orthorhombic Fe-Pd-Pt compound FePd2Pt (space group Fmmm); DFT (PBE); magnetization M: 1.00 μ_B/atom
orthorhombic TiNb2MnP2 (titanium niobium manganese phosphide) (space group Pmn21); DFT (PBEsol); magnetization M: 0.29 μ_B/atom
trigonal CrFeTe2 (chromium iron telluride) (space group P-3m1), (11-20)-oriented surface, 6.0 Å film; RPBE; magnetization M: 1.26 μ_B/atom
L12 Pd3Fe, (111)-oriented surface, 9.0 Å film; DFT (PBE); magnetization M: 1.06 μ_B/atom
HfWFe2 (space group P4/mmm); DFT (PBEsol); magnetization M: 0.47 μ_B/atom
Na2FeCdAs2 (space group P-4m2); DFT (PBEsol); magnetization M: 0.58 μ_B/atom
WV2MoO10 (space group P-4); vdW-DF-C09; magnetization M: 0.14 μ_B/atom
rock-salt manganese monoxide (space group Fm-3m), (110)-oriented surface, 7.9 Å film; DFT (PBE) (remark: not the ground state); magnetization M: 2.37 μ_B/atom
tetragonal Sr2FeO3Cl (space group P4/nmm), (100)-oriented surface, 5.8 Å film; HSEsol (remark: not the ground state); magnetization M: 0.71 μ_B/atom
Ni (nickel), (111)-oriented surface, 8.0 Å film; DFT (PBEsol); magnetization M: 0.63 μ_B/atom
orthorhombic Co-Ni-Cu-Pd compound CoNiCuPd (space group Pmm2); DFT (PBEsol); magnetization M: 0.65 μ_B/atom
MnAlGe (manganese aluminum germanide), film, in (100) orientation,, about 8 Å thick; optB86b-vdW; magnetization M: 0.76 μ_B/atom
tetragonal LaMn2Si2 (lanthanum manganese silicide) (space group I4/mmm), (101)-oriented surface, 11.3 Å film; revPBE; magnetization M: 0.95 μ_B/atom
FeCoNiAl (space group P4mm), (110) surface, 8.1 Å film; DFT (PBEsol); magnetization M: 1.07 μ_B/atom
rhombohedral Pd-Ni compound PdNi (space group R-3m), (11-20)-oriented surface, 4.0 Å film; DFT (PBE); magnetization M: 0.59 μ_B/atom
rhombohedral Ru-Rh-Co compound Ru2RhCo2 (space group R3m), (11-20)-oriented surface, 6.5 Å film; DFT (PBEsol); magnetization M: 0.60 μ_B/atom
orthorhombic CrTaO4 (chromium(III) tantalate) (space group Pmn21), (100)-oriented surface, 7.6 Å film; DFT (PBEsol); magnetization M: 0.50 μ_B/atom
tetragonal Co-Cu compound CoCu2 (space group I4/mmm), (100)-oriented surface, 6.1 Å film; DFT (PBE); magnetization M: 0.56 μ_B/atom
ramsdellite manganese(IV) oxide, (100)-oriented surface, 13.6 Å film; DFT (LDA) (remark: not the ground state); magnetization M: 1.00 μ_B/atom
FeGe2TaO6 (space group Fm-3m); DFT (PBEsol); magnetization M: 0.10 μ_B/atom
CdI2-type ferrous bromide, free-standing 2D crystal, 3 layers; DFT (LDA); magnetization M: 1.33 μ_B/atom
rutile-type vanadium difluoride, (001)-oriented surface, 8.2 Å film; LDA+U; magnetization M: 1.00 μ_B/atom
dhcp cobalt metal, (0001)-oriented surface, 9.9 Å film; DFT (r2SCAN); magnetization M: 1.80 μ_B/atom
Fe2Co (space group Cmme), (110) surface, 3.5 Å film; DFT (PBE); magnetization M: 2.49 μ_B/atom
CdCl2-type cobalt dichloride; LAK; magnetization M: 1.00 μ_B/atom
tetragonal rutile vanadium(IV) oxide; WC; magnetization M: 0.33 μ_B/atom
orthorhombic Fe-Co-Ni compound Fe2CoNi (space group Imm2), (100)-oriented surface, 6.2 Å film; DFT (r2SCAN); magnetization M: 2.13 μ_B/atom
L12 FeNi3 (space group Pm-3m), (111) surface, 8.1 Å film; DFT (PBE); magnetization M: 1.20 μ_B/atom
orthorhombic CsErSe3S (space group Aem2); HSE06+D3(BJ)-ATM (remark: not the ground state); magnetization M: 0.50 μ_B/atom
monoclinic MgCd2ZnCo2O6 (space group Cm); DFT (PBE); magnetization M: 0.51 μ_B/atom
Co3Pd2 (space group I4/mmm), (110) surface, 5.5 Å film; DFT (PBE); magnetization M: 1.27 μ_B/atom
orthorhombic Fe-Co-Ni compound Fe6Co5Ni (space group Cmmm), (010)-oriented surface, 17.8 Å film; r2SCAN+rVV10; magnetization M: 2.33 μ_B/atom